When CdTe(110) on top of GeF2(011) is calculated with r2SCAN+rVV10, the separation work is 0.19 J m-2, the shortest film–substrate distance is 2.46 Å and the interface dipole is 0.15 eV.